First-principles data

α-cristobalite SiO2 (101) with silanol number αOH = 4.9 nm⁻² (single silanols), surface O atom (bonded to Si, and to Mo of the adsorbate; 0.3 Å below the adsorbate-free surface's top heavy atom) beside the adsorbed product of the step O-MoCl3(OH)* + H2O → O-MoCl2(OH)2* + HCl (earlier: MoCl5 binds at O-H and loses Cl as HCl, then H2O replaces the grafted group's Cl with OH, releasing HCl), coverage 0.61 per nm² | r²SCAN ΔSCF on r²SCAN+rVV10 geometries (remark: its lab check passed, but had no case like this; the product may have lower forms) | oxygen 1s ionisation energy referred to the adsorbate-free surface's vacuum level after calibration against a single measured line 538.25 eV | O 1s binding energy shift relative to the substrate peak 0.28 eV | initial-state O 1s chemical shift referenced to the substrate signal 1.34 eV | ΔBE_final(O 1s) vs. substrate peak -1.06 eV